## CrTaO₄ in I4₁md
r2SCAN+DMFT on the frontier bands at 600 K, paramagnetic results
persistent local magnetic moment (frontier-band DMFT): 3 Bohr magnetons